[r2SCAN energies of spin-polarised determinants] NV⁻ defect with cap-site Si and side-site Si in diamond strained by (+2%, −2%, −1.5%): zero-spin state above the triplet = 0.13 eV
[r2SCAN with broken-symmetry determinants] VV⁰ defect in cubic SiC at a strain of (+2, +2, −2)%: zero-spin state above the triplet = 0.18 eV
[r2SCAN energies of spin-polarised determinants] OV⁰ defect with cap-site Ge and back-site C in cubic SiC strained by (−0.1%, −1.5%, +2%): zero-spin state above the triplet = 0.11 eV